First-principles data

compound  symmetry  case  method  remark  result
the first transition state in the aqueous cleavage of the In-O bond of InF2(H2O)-OIn(OH)2(H2O) (a cluster model of In2O3) by H2O2 (keeping its O-O bond)  -  3 further explicit waters, etchant at 1 mol/L, a path on which the metal first binds the new group; at this point: In-O forms  B3LYP-D4/C-PCM  -  In–O distance to the leaving group 2.153 Å; magnitude of the imaginary vibrational frequency 78 cm^-1; bond-forming In–O distance 3.061 Å; angle between the forming bond and the leaving-group bond 88 °
gas-phase dissociation BCl₃(py) → BCl₃ + pyridine  -  py: pyridine  CCSD(T)//ωB97X-D3(BJ)  not checked against measurements  energy required to break the bond at T = 0 K 1.18 eV
gaseous Fe(C5H6ClO2)3 (C5H6ClO2 has SMILES CC(=O)C(Cl)=C(C)[O-])  -  from the C2/c structure with 2 formula units per primitive unit cell  r²SCAN on an unrelaxed geometry taken from a crystal  -  S = 3/2 state energy relative to S = 5/2 86 kJ/mol; S = 1/2 state energy relative to S = 5/2 86 kJ/mol
Ge at the coincidence-type interphase boundary between (111)-oriented Cu and (0001)-oriented, Ta-terminated trigonal Ta₂N  -  solute occupying an Cu site 3.1 Å from the interface plane, one per 0.72 nm², surface cells matched 13:9, rotated by 13.9°, Ta₂N strained -1.2% and -1.2%  DFT (r2SCAN)  not checked against measurements; an idealized interface, with no sites tried inside the Ta2N  solute segregation energy, referenced to a substitutional site in bulk Cu (negative values favour segregation) -0.10 eV
insertion Si(CH₃)₄(g) + GeH₂(g) → CH₃GeH₂Si(CH₃)₂CH₃(g)  -  -  r²SCAN-D4//ωB97X-D3(BJ)  the same calculation in ωB97M-V missed its lab check on activation energies  activation enthalpy ΔH‡ at 298 K for the singlet pathway from isolated reactants 42.8 kJ/mol
N₃Ta₄  I4/mmm  Mgᵢ diffusion, ordered-vacancy NaCl-type structure  PBEsol on r²SCAN geometries  not checked against measurements  barrier to migration parallel to the (001) plane 2.66 eV; upper bound on the migration barrier for three-dimensional diffusion 3.14 eV; dissolution energy of Mg at the rate-limiting saddle point (reference: bulk magnesium) 10.49 eV
bare Ta(110)  -  ordered monolayer of the carboxylic acid C5H10O2 (R-COOH → RCOO* + ½ H2, R = butyl)  r²SCAN+rVV10 on rev-vdW-DF2 geometries  not checked against measurements; a small difference, which magnifies errors; at one density or more, a carboxylate has bent over, and binds through its carbon too  grafting energy per additional molecule between grafting densities of 3.72 and 4.35 nm⁻² (negative = favourable) -3.2 eV; grafting energy per additional molecule between grafting densities of 4.35 and 5.21 nm⁻² (negative = favourable) -2.8 eV
amorphous In-Zn oxide (In:Zn = 1:2)  -  In atom (neighbours O at 2.10, 2.16, 2.19, 2.20 and 2.23 Å; nearest metal Zn at 2.95 Å; 2.63 Å from the defect) at an O vacancy with one H 3.9 Å away (charge 0; as H on metal; the missing O was bonded to 1 In and 3 Zn; the metals nearest to the vacant site are In at 1.9 Å, Zn at 1.9 Å, In at 2.4 Å, In at 2.6 Å and Zn at 3.2 Å)  HSE06 on r²SCAN geometries  a learned potential made the glass; it may ionize in a larger cell; this form is never the stable one in HSE06  s-projected atomic spin population (PAW sphere) 0.002 electrons; atomic p spin population (PAW sphere) 0.001 electrons; d-projected spin population within the atomic PAW sphere 0.001 electrons
c-boron nitride  -  B-site Mn, μ_tot(q = 0) = 4 μB, μ_tot(q = -1) = 5 μB  DD-r²SCAN  such values missed their lab check  vertical luminescence energy for conduction-band electron capture, initial defect charge 0 2.93 eV; E_opt (vertical), electron photoionization to the conduction band from charge -1 4.10 eV; vertical photoluminescence energy for hole capture at charge -1 2.58 eV; optical ionization energy (vertical) for hole detrapping from charge 0 3.75 eV
reaction of the F⁻ anion with SiF₃–OSi(OH)₃ (model compound for SiO₂) that cleaves the Si–O linkage in water  -  no additional explicit waters, 1 M etchant, associative pathway  B3LYP-D4/C-PCM  this method missed its lab check; rough, as its top isn't a saddle; with so few waters the barrier may be far off  G(top) − G(bottom) at 25 °C for the two points that set the ωB97M-V barrier 150.5 kJ/mol
B_i (intralayer) in free-standing monolayer 1T-HfS₂  -  -  hybrid DFT (HSE06)  depends on the cell's size; not checked against measurements  charge-neutral formation energy, α-B reference 3.31 eV
O interstitial in an amorphous Ga-Zn mixed oxide (Ga:Zn = 2:1 by moles of metal)  -  site mean  hybrid DFT (HSE06)  a learned potential made the glass; not checked against measurements; a lower hop is often missed  lowest single-hop barrier (charge -2, the spare oxide ion moves on) 0.98 eV